Computed values

FePtNi (I4mm, tetragonal), +2.4% (110) biaxial strain; DFT (LDA); theoretical bandgap 0.00 eV
Ag3Sb11 (Cm, monoclinic); HSEsol; theoretical bandgap 0.87 eV